{"compound": "NaCrP2S6", "space_group": "P21/c", "system": "(100) surface", "method": "DFT (r2SCAN)", "ionization potential (IP) [eV]": 6.50}
{"compound": "(11-20) Ca₄PtO₆ surface", "space_group": "R-3c, No. 167", "method": "DFT (r2SCAN)", "ionization potential (IP) [eV]": 3.96}
{"compound": "(102) In₃GaSb₄ surface", "space_group": "I-42m, No. 121", "method": "r2SCAN+rVV10", "ionization potential (IP) [eV]": 4.73}
{"compound": "(11-1) K₃GaO₃ surface", "space_group": "C2/m, No. 12", "method": "DFT (r2SCAN)", "ionization potential (IP) [eV]": 3.37}
{"compound": "RbAg2AsS4", "space_group": "I222", "system": "(010) surface", "method": "DFT (r2SCAN)", "ionization potential (IP) [eV]": 5.08}
{"compound": "(11-20) MgZn₄Se₅ surface", "space_group": "P3m1, No. 156", "method": "DFT (r2SCAN)", "ionization potential (IP) [eV]": 6.04}
{"compound": "(100) Cd₃Zr₂O₇ surface", "space_group": "Cmc2₁, No. 36", "method": "DFT (r2SCAN)", "ionization potential (IP) [eV]": 5.95}
{"compound": "(210) SrGa₂As₂ surface", "space_group": "P2/m, No. 10", "method": "DFT (r2SCAN)", "ionization potential (IP) [eV]": 3.71}
{"compound": "(100) Cs₃MnBr₅ surface", "space_group": "I4/mcm, No. 140", "method": "DFT (r2SCAN)", "ionization potential (IP) [eV]": 5.54}
{"compound": "(001) HgC₄F₆ surface", "space_group": "P-1, No. 2", "method": "r2SCAN+rVV10", "ionization potential (IP) [eV]": 6.23}
{"compound": "Mn3Ta2O8", "space_group": "I41/a", "system": "(100) surface", "method": "r2SCAN+U", "ionization potential (IP) [eV]": 5.12}
{"compound": "(120) Ti₂V₂O₇ surface", "space_group": "P-1, No. 2", "method": "DFT (r2SCAN)", "ionization potential (IP) [eV]": 4.96}
{"compound": "(0001) Sr₂Bi₂Te₅ surface", "space_group": "P-3m1, No. 164", "method": "r2SCAN+rVV10", "ionization potential (IP) [eV]": 5.98}
{"compound": "AlF3", "space_group": "Cmcm", "system": "(110) surface", "method": "DFT (r2SCAN)", "ionization potential (IP) [eV]": 10.54}
{"compound": "(010) Cu₂MgGeSe₄ surface", "space_group": "Pmn2₁, No. 31", "method": "DFT (r2SCAN)", "ionization potential (IP) [eV]": 5.13}
{"compound": "(101) anatase-type ZrO₂ surface", "method": "DFT (r2SCAN)", "ionization potential (IP) [eV]": 7.45}
{"compound": "GaSi2O6", "space_group": "P-1", "system": "(001) surface", "method": "r2SCAN+rVV10", "ionization potential (IP) [eV]": 7.26}
{"compound": "(100) Sb₂TeS₂ surface", "space_group": "C2/m, No. 12", "method": "r2SCAN+rVV10", "ionization potential (IP) [eV]": 5.39}
{"compound": "(100) chalcopyrite BeSnP₂ surface", "method": "DFT (r2SCAN)", "ionization potential (IP) [eV]": 5.50}
{"compound": "(001) AgCu₂PS₄ surface", "space_group": "I-42m, No. 121", "method": "DFT (r2SCAN)", "ionization potential (IP) [eV]": 5.20}
{"compound": "(11-20) CdTe surface", "space_group": "P6₃mc, No. 186", "method": "DFT (r2SCAN)", "ionization potential (IP) [eV]": 5.56, "experiment": "CdTe (F-43m): ionisation energy 5.9 eV (photoemission threshold)"}
{"compound": "(10-14) SrGa₂P₂ surface", "space_group": "R-3m, No. 166", "method": "r2SCAN+rVV10", "ionization potential (IP) [eV]": 3.19}
{"compound": "(0001) ZrSnO₃ surface", "space_group": "R-3, No. 148", "method": "r2SCAN+rVV10", "ionization potential (IP) [eV]": 5.28}
{"compound": "(001) PbZrO₄ surface", "space_group": "I4₁/a, No. 88", "method": "DFT (r2SCAN)", "ionization potential (IP) [eV]": 7.46}
{"compound": "(111) Cs₂AgYBr₆ surface", "space_group": "Fm-3m, No. 225", "method": "DFT (r2SCAN)", "ionization potential (IP) [eV]": 6.26}
{"compound": "(001) SiAsS surface", "space_group": "P-1, No. 2", "method": "r2SCAN+D4", "ionization potential (IP) [eV]": 5.48}
{"compound": "(101) YAgF₄ surface", "space_group": "P4/mmm, No. 123", "method": "DFT (r2SCAN)", "ionization potential (IP) [eV]": 6.63}
{"compound": "AgZn2AlSe4", "space_group": "I-42m", "system": "(102) surface", "method": "r2SCAN+rVV10", "ionization potential (IP) [eV]": 5.90}
{"compound": "(011) CsLiCrO₄ surface", "space_group": "P2₁/c, No. 14", "system": "spin-paired calculation", "method": "DFT (r2SCAN)", "ionization potential (IP) [eV]": 6.34}
{"compound": "(0001) Li₃LuO₃ surface", "space_group": "R-3, No. 148", "method": "DFT (r2SCAN)", "ionization potential (IP) [eV]": 4.00}
{"compound": "In2SnTe", "space_group": "I-42d", "system": "(110) surface", "method": "r2SCAN+rVV10", "ionization potential (IP) [eV]": 4.67}
{"compound": "(110) MgNiAs₂O₇ surface", "space_group": "P2₁/c, No. 14", "method": "r2SCAN+U", "ionization potential (IP) [eV]": 7.26}